First-principles data

We ran hybrid DFT (HSE06) on SnSr2Sb2 in Immm, no. 71 and found that its density of states within about 0.2 eV of the Fermi energy is 0.278 states/eV per atom.
We ran hybrid DFT (HSE06) on Pb2K2AsP in R3m, no. 160 and found that its computed Eg^dir is 0.904 eV and its hole effective mass (harmonic mean over directions) is 0.425 m_e.
We ran DFT (PBEsol) on Pd3Bi2Se2 in C2/m (-1.5% uniaxial strain along [001]) and found that its atomic volume is 21.3 A^3/atom.
When Ga5Al3As8 in R3m (-0.5% uniaxial strain along [11-20]) is calculated with DFT (PBEsol), the atomic volume is 22.7 A^3/atom.
We ran GLLB-SC on H2Ca2O3 in P-3m1, no. 164 (+0.8% strain applied along the [11-20] axis) (remark: doubtful) and found that its hole effective mass (harmonic mean over directions) is 1.966 m_e.
We ran hybrid DFT (HSE06) on Mg2LiAlTe4 in I-42m and found that its computed energy gap is 3.34 eV.
When Cu2AgSbS4 in I-42m, no. 121 is calculated with PET-MAD-S 1.6 (machine-learned potential), the C44 is 29.61 GPa, the Voigt-Reuss-Hill Poisson ratio ν_VRH is 0.355, the speed of sound (longitudinal, polycrystalline) is 4.499 km/s, the aggregate shear-wave velocity VS is 2.135 km/s and the θD^el is 259.8 K.
When HgO in P3221, no. 154 (+1% strain applied along the [11-20] axis) is calculated with HSE06+D3 (remark: doubtful), the hole effective mass (harmonic mean over directions) is 1.620 m_e.
We ran WC on Ba4Pt2AuZn in P-6m2 (+2.4% biaxial strain in the (11-20) plane) and found that its atomic volume is 36.6 A^3/atom.
We ran hybrid DFT (HSE06) on SnZnCu2S3Se in Cc, no. 9 (biaxial ε∥ = +3%, (001) plane) and found that its density of states within about 0.4 eV of the Fermi energy is 0.133 states/eV per atom.
We ran MACE-MPA-0 (machine-learned potential) on Sn2InAuNi8 in P3m1, no. 156 (remark: without LO-TO splitting) and found that its top zone-centre optical mode is 210 1/cm.
When Cd2ZnO2Cl2 in C2/m is calculated with SevenNet-l3i5 (machine-learned potential), the G_Hill is 19.88 GPa, the aggregate Young's modulus Y (VRH) is 53.20 GPa, the Voigt-Reuss-Hill Poisson ratio ν_VRH is 0.338, the speed of sound (longitudinal, polycrystalline) is 3.984 km/s, the aggregate shear-wave velocity VS is 1.972 km/s and the θD^el is 250.4 K.